DFT results

1. amorphous Ga2O3, O atom (bonded to 3 Ga; 2.99 Å from the defect) at interstitial H (charge +1; as a hydroxyl; nearest metals Ga at 2.3 Å, Ga at 2.3 Å, Ga at 2.5 Å, Ga at 2.5 Å and Ga at 3.1 Å): HSE06 on r2SCAN geometries (remark: such values missed their lab check; a learned potential made the glass) quadrupole coupling C_Q of ¹⁷O 7.51 MHz
2. fluorine substituting for oxygen in amorphous gallium zinc oxide with Ga:Zn = 1:1, per-site values, averaged: r²SCAN (remark: a learned potential made the glass; not checked against measurements; some of its traps are shallow in r2SCAN, and may ionise in a larger cell) transition level below conduction band (+1/-1) -0.45 eV
3. a-HfO2/a-SiO2 capacitor with TiN(001) top and bottom electrodes and an extra 1.7 O atoms per nm², added N atom (bonded to 1 Si at 1.67 Å and 1 Ti at 1.72 Å with an angle of 157°; 2.1 Å into the amorphous SiO2 from the electrode's outer plane) at N on O's site (2.1 Å into the amorphous SiO2 from the electrode's outer plane) in a stack: r2SCAN ΔSCF (remark: atoms' shifts narrowly missed their lab check; one small model of the interface; the stack has a lower, rebuilt form) core-level N 1s binding energy (from the Fermi level, calibrated to one measured line) 395.23 eV, core-level N 1s binding-energy shift (relative to the mean line inside the electrode without the defect) -1.95 eV
4. Si2CN4 (silicon carbodiimide nitride) in Aea2, Fe dopant on a C site: r²SCAN (remark: this charge state isn't settled) distance from the Fe atom to its nearest neighbour, N (charge -2) 1.68 Å, displacement of the Fe atom from the lattice site (charge -2) 1.23 Å
5. low-density amorphous InGaZnO4 (5.53 g/cm³), O atom (bonded to 1 In, 1 Ga and 2 Zn; 3.02 Å from the defect) at an O vacancy with one H 2.2 Å away (charge -1; as H on metal; the missing O was bonded to 2 In and 1 Ga; the metals nearest to the vacant site are In at 1.4 Å, In at 1.9 Å, Ga at 2.9 Å, Zn at 3.0 Å and Ga at 3.1 Å): r²SCAN (remark: not checked against measurements; a learned potential made the glass; it may ionize in a larger cell; metals trap two of the electrons, and in HSE06 such forms are almost never as stable as charge +1; without the cell's charged background, about 0.2 eV higher per unit of positive charge; with the core hole its sign may differ) initial-state O 1s binding-energy shift (relative to its element's mean in the defect-free film) -0.41 eV, initial-state O 1s binding-energy shift (relative to the same atom without the defect) -0.34 eV
6. Si0.5Ge0.5(100)-(2×1), with one Cl on each dimer atom, etch step H(g) → H (on the site's own Si), with the surface's Si-Ge parted (the first reaction of H• near the Si-Ge back bond of (*Ge)(*GeCl)(*Si)SiCl), 1.22 nm² surface cell: r2SCAN+rVV10 (remark: one random arrangement of the alloy; the saddle may be that of another motion) zero-point correction to the activation barrier (from the adsorbed state) 0.00 eV, zero-point correction to the transition-state energy (relative to the separated reactants) 0.03 eV
7. silicon-doped cubic BN (space group F-43m), 3.12% N-site substitution, 2.7×10²¹ cm⁻³, without spin-orbit coupling, r2SCAN cell size and shape kept as before doping, periodically spaced neutral dopants, local point group 3m: r²SCAN (remark: not checked against measurements; another form is close in energy, and other methods may prefer it; other states lie between the host-like edges) computed gap between the doped cell's filled and empty bands (at the sampled k-points) 0.444 eV
8. corundum (aluminium oxide), complex formed by a Ga dopant on an Al site and an O monovacancy, charge +1, spin 1/2, about C1 symmetry, nucleus: Al with 5 O at 1.83 to 1.94 Å, 3.3 Å from the atom with the most spin: DD-PBE0 on HSE06 geometries (remark: this charge is never the stable one) quadrupole coupling eQVzz/h of ²⁷Al 8.53 MHz, net spin on the atom (in its Voronoi cell) 0.149 electrons
9. amorphous InGaZnO_x (In/Ga/Zn molar ratio 1/4/1), O atom (bonded to 1 In, 2 Ga and 1 Zn; 2.91 Å from the defect) at interstitial H (charge -1; as H on metal; nearest metals Ga at 1.6 Å, Zn at 2.4 Å, Ga at 2.8 Å, Zn at 2.9 Å and Ga at 3.0 Å): r²SCAN (remark: not checked against measurements; a learned potential made the glass; usually not the lowest form at this charge; without the cell's charged background, about 0.2 eV higher per unit of positive charge; with the core hole its sign may differ) initial-state O 1s binding-energy shift (relative to its element's mean in the defect-free film) 0.21 eV, initial-state O 1s binding-energy shift (relative to the same atom without the defect) -0.02 eV
10. amorphous In-Ga-Zn oxide (In:Ga:Zn = 3:1:1), H atom (neighbours In at 1.92 Å (which has 5 O), In at 2.01 Å (5 O); nearest O at 2.64 and 2.66 Å) at an O vacancy holding one H (charge +1; as H on metal; the missing O was bonded to 3 In and 1 Zn; nearest metals In at 2.1 Å, In at 2.2 Å, Zn at 2.6 Å, In at 2.7 Å and Zn at 2.9 Å): LAK on r2SCAN geometries (remark: such values missed their lab check, which had only other elements; a learned potential made the glass; the sign means little, as η is near 1) quadrupole coupling C_Q of ²H 0.031 MHz, field-gradient asymmetry η 0.91
11. zinc-blende gallium(III) arsenide in F-43m, complex formed by an As antisite on the Ga site and an O dopant on an As site, charge -1, atom: O with 2 Ga at 1.89 Å, part of the defect: r²SCAN Bader charge of O (ground state) -1.16 e
12. atomic H on the Al-terminated θ-CuAl2(001) surface, 1.4 H atoms per nm², energetically preferred site: rev-vdW-DF2 height of H above the clean surface's top atoms 1.95 Å, distance from H to the nearest Al 1.61 Å, Bader charge of H -0.68 e
13. bulk crystalline Ni(C6H14NO)2, C6H14NO written in SMILES as CN(C)C(C)(C)C[O-], molecular solid, SG Pbca, 4 f.u./cell: r2SCAN+rVV10//rev-vdW-DF2 (remark: the same calculation in rev-vdW-DF2 missed its lab check on differences between like compounds; melting and decomposition are ignored) log10 of the vapor pressure in Pa (125 °C) -0.7
14. Mo-doped Σ9 (114)[1-10] symmetric tilt grain boundary of fcc Ir, segregation site: most open Ir, boundary area per solute atom = 1.25 nm²: r²SCAN (remark: this method missed its lab check) segregation energy from a substitutional site in bulk Ir (negative if bound) -0.12 eV
15. Ta (tantalum metal) in Im-3m, bound vacancy–sulfur pair: r²SCAN (remark: not checked against measurements) log10 of the vacancies per host atom needed to trap half of the S (100 °C) -35.9, log10 of the vacancies per host atom needed to trap half of the S (400 °C) -20.4, log10 of the vacancies per host atom needed to trap half of the S (800 °C) -13.2
16. the reactant complex of the gas-phase ligand exchange Ni(acac)2 + AlI3 → Ni(acac)I + Al(acac)I2, triplet; acac: acetylacetonate: ωB97X-D3(BJ) C-Al distance (additional bond between the two reactants) 2.07 Å, C-Al Mayer bond order (additional bond between the two reactants) 0.66, total Hirshfeld charge on the first reactant's atoms 0.17 e, net spin population on the first reactant's atoms 1.93
17. gas-phase dissociative electron attachment e⁻ + GaMe2(iPr-amd) → GaMe(iPr-amd)⁻ + CH3, iPr-amd: N,N'-diisopropylacetamidinato: B2GP-PLYP-D3(BJ)//ωB97X-D3(BJ) (remark: not checked against measurements) thermochemical threshold energy at 0 K 2.49 eV
18. SiH2* on Si-terminated IrSi(011) (b < a < c) at a preadsorbed Si coverage of 15.3 nm⁻², surface cell area 1.57 nm²: optB88-vdW//rev-vdW-DF2 (remark: the same calculation in rev-vdW-DF2 missed its lab check on clean surfaces; the surface itself rearranges; an adsorbed state may be short-lived; the layer is metastable) change in adsorption energy from the clean surface (positive if weaker) 0.42 eV
19. a free-standing (111) film of 6 cation layers cut from monoclinic (P21/c) Hf0.5Zr0.5O2, Hf and Zr in alternate planes, bare, doped with 2 Y for Hf and 1 O vacancy per 49 Å² cell, dopants in the middle layers: LDA on r2SCAN+rVV10 geometries (remark: not checked against measurements) solution energy (taking up bixbyite Y2O3 and giving off monoclinic HfO2) 0.659 eV per Y, magnitude of the change on doping in the vacuum-level step 0.24 eV
20. Ru (ruthenium metal) in P6_3/mmc, atomic I adsorbate on the (0001)-oriented surface, close-packed type A step with a fourfold microfacet, unreconstructed (01-19) vicinal slab, step types alternating between A and B, terraces of mean width 10.5 Å, 8.1 Å of step length per I atom, step-bound I in the fcc position forming bonds to Ru atoms, 1 in the step edge and 2 in the terrace: GGA-PBEsol (remark: not checked against measurements; on a coarse k-mesh; may be a saddle) energy above its best site at the step 0.26 eV
21. hexagonal La2O3 in P-3m1, Ge on La's site, net spin 1 μB at charge -2 and 0 μB at charge -3: DD-r2SCAN (remark: one charge is never the lowest (negative U); it has rearranged away from the named sites; such values missed their lab check) vertical emission energy if radiative (electron capture at charge -2) 0.35 eV, vertical photoionization energy (electron release from charge -3) 2.24 eV
22. GaN (gallium(III) nitride) in P6_3mc, N PKA, wurtzite (B4), 4-fold coordinated by Ga, 192-atom box at 0 K, initial momentum tilted about 3° from [10-10] and 59° from the bond vector toward a neighbor, with the Ga atom 3.7 Å ahead lying 0.5 Å off the recoil axis, one simulation with 20.6 eV transferred to the struck atom: PBEsol on r2SCAN geometries (remark: not checked against measurements) potential energy over the perfect crystal's (at the trajectory's highest frame) 15.47 eV
23. InP (space group F-43m) doped with Ga to 1.2×10²¹ cm⁻³ (6.25% substitution of In), ordered doping with neutral centers, lattice parameters constrained to undoped r2SCAN+rVV10 values, excluding spin-orbit coupling: TASK on r2SCAN geometries (remark: not checked against measurements) dopant scattering potential for electrons (rms matrix element times cell volume, between states 1.07 Å⁻¹ apart and 0.81 eV from the band edge) 24 eV Å³
24. a 5-atom Re cluster on monolayer MoS2, lowest form found, unreacted with the surface: rev-vdW-DF2 (remark: the same calculation in r2SCAN+rVV10 missed its lab check; the intact adatom is only metastable; rests on an intact structure that is metastable against reacting with the surface; the program warned about an electronic state) energy to detach one atom as an isolated adatom 3.75 eV